r2SCAN meta-GGA predicts that a (100)-oriented film of V2TiHfO8 (about 10 Å thick (on the ordered crystal's own axes), with S for the outermost O) has a total magnetic moment per atom of 0.22 μB per atom. HSE06 hybrid DFT predicts that Ti2NbTe2Se4 (space group C2/m, No. 12) has an electronic DOS in a window of about ±0.4 eV centered on the Fermi energy of 0.379 states/eV per atom. MS1 predicts that rocksaline MoMgN2(11-20) (7.2 Å film) (remark: doubtful: it includes the strain energy of another functional's geometry) has a surface energy σ of 3.21 J m⁻². r2SCAN meta-GGA predicts that a neutral Cu-on-Ni antisite in NiCu4 (space group I4/mmm) (25-atom cell) has an average outward displacement of the defect's nearest neighbors of 0.010 Å and a maximum displacement of a host atom from its unrelaxed position of 0.015 Å. DFT (PBEsol) gives WCrCN(11-20) (space group P3m1, No. 156) (4.2 Å film) an electron work function of 4.50 eV. SevenNet-0 (machine-learned potential) gives a tantalum atom occupying a manganese lattice site (TaMn) in Ga4Mn (space group R-3m, No. 166) (1 in 6) a substitutional energy of 1.11 eV. PET-OMAD-S (machine-learned potential) gives La3Ag2Al7 (space group R-3m) an atomic volume of 20.5 Å³/atom. r2SCAN meta-GGA predicts that AlNaSe2(001) (space group C2/m, No. 12) (16.9 Å film) has a CBM depth below vacuum of 3.32 eV. r2SCAN meta-GGA gives an indium atom occupying a silver lattice site (InAg) (site 1 of 4) in AlCu3Ag4 (space group R3m, No. 160) (1 in 16) an electronic DOS in a window of about ±0.4 eV centered on the Fermi energy of 0.271 states/eV per atom. r2SCAN meta-GGA predicts that Mo3CsTe3(10-10) (space group P63/m, No. 176) (8.7 Å film) has an avg. NN distance rNN of 2.877 Å, a film thickness measured between the outermost atomic centers of 6.016 Å and a minimum distance between any two atoms of 2.629 Å. r2SCAN+SOC predicts that WHf2Si2(100) (space group P4/mbm, No. 127) (9.9 Å film) has an electronic DOS in a window of about ±0.2 eV centered on the Fermi energy of 0.637 states/eV per atom. r2SCAN+SOC gives a silicon atom occupying an antimony lattice site (SiSb) in Ni2CoSb (space group P4/mmm, No. 123) (1 in 8) a substitutional energy of -1.10 eV. OFR2 predicts that a neutral Yb vacancy in YbB2 (space group P6/mmm) (54-atom cell, B-rich) (remark: doubtful: it includes the strain energy of another functional's geometry) has an E_form of 2.30 eV. vdW-DF-C09 predicts that MoCa2N3(001) (space group P-1, No. 2) (11.8 Å film) has a CBM depth below vacuum of 2.78 eV. r2SCAN meta-GGA predicts that a neutral selenium-on-sulfur antisite defect (SeS) (site 1 of 3) in Hf4S3Se3Te2 (space group P1, No. 1) (24-atom cell, from the pure elements) (remark: doubtful: it includes the strain energy of another functional's geometry) has an E_form of 0.38 eV. DFT-LDA predicts that Cu2Sb3(10-11) (space group R-3c, No. 167) (11.2 Å film) has a surface energy σ of 0.86 J m⁻². M06 predicts that AuCs2As (space group Cmcm, No. 63) has a calculated bandgap energy of 2.09 eV. r2SCAN meta-GGA gives a neutral iodine monovacancy (VI) (site 2 of 2) in InGeI3 (space group Cmcm, No. 63) (30-atom cell) an average outward displacement of the defect's nearest neighbors of 0.154 Å and a maximum displacement of a host atom from its unrelaxed position of 0.287 Å. HSE12s gives a neutral iron monovacancy (VFe) (site 2 of 3) in NiPt6Fe5 (space group Cmmm, No. 65) (36-atom cell) an electronic DOS in a window of about ±0.4 eV centered on the Fermi energy of 0.248 states/eV per atom, a spin polarisation near the Fermi level of -20.35 %, a total magnetic moment per cell of 60 μB and a maximum site-projected spin moment of 3.887 μB. DFT-LDA predicts that PbAgI3 (space group Cmc21, No. 36) (remark: doubtful: it includes the strain energy of another functional's geometry) has a formation energy from the elements of -0.75 eV per atom. DFT (PBEsol) predicts that AlPtHf (space group P31m, No. 157) has an electronic DOS in a window of about ±0.4 eV centered on the Fermi energy of 0.392 states/eV per atom. DFT (PBEsol) predicts that LaTaN2O (space group Pbcm) has an atomic volume of 13.0 Å³/atom. PET-OMAD-S (machine-learned potential) gives Sn3Ge4S3Te4 (space group Cm, No. 8) a G_VRH of 21.70 GPa, an E_VRH of 54.78 GPa and a ν_VRH of 0.263. r2SCAN meta-GGA predicts that GdCuO3 (space group Pnma) has a formation energy from the elements of -2.21 eV per atom. HSE06 hybrid DFT gives Sb2Ga2O4SeS (space group I4mm, No. 107) an atomic volume of 15.9 Å³/atom. HSE06 hybrid DFT predicts that PdCo4Mn(110) (space group P2/m, No. 10) (8.9 Å film) has a total magnetic moment per atom of 2.01 μB per atom. r2SCAN+D3(BJ) predicts that ZnCdMgSe3 (space group Imm2, No. 44) has an atomic volume of 25.4 Å³/atom. MACE-MPA-0 (machine-learned potential) gives BeCdHgS3 (space group P3m1) a formation energy from the elements of -0.48 eV per atom. r2SCAN meta-GGA predicts that Ca2Ir2RuAu (space group C2/m) has a bulk modulus B0 of 151 GPa. r2SCAN meta-GGA gives CrSc2H6(111) (space group Fm-3m, No. 225) (3.7 Å film) an ionization potential of 3.11 eV. HISS+SOC predicts that a neutral selenium monovacancy (VSe) (next to 3 Bi) in a sheet of BiAsSe3 (45-atom cell) (remark: doubtful) has an ionization potential of 5.67 eV. HSE06 hybrid DFT gives a tantalum atom occupying a niobium lattice site (TaNb) (site 2 of 2) in a sheet of Mo3Nb2Se10 (1 in 4) an electronic DOS in a window of about ±0.4 eV centered on the Fermi energy of 0.155 states/eV per atom.